| Crystal | Symmetry | System | Theory | Average DOS within approximately ±0.4 eV of the Fermi level [states/eV per atom] |
|---|---|---|---|---|
| O3-sodium titanium disulfide | - | Na_{i}^× defect, 28-atom supercell | DFT-PBEsol | 0.528 |
| Ti4C2AsSe | No. 187 | - | DFT-r2SCAN | 0.448 |
| Sr2TaNb4O9 | No. 123 | N_{O} defect (next to 2 Ta), 1-in-18 replacement | DFT-r2SCAN | 0.164 |
| IrZnGa | No. 189 | - | optPBE-vdW | 0.367 |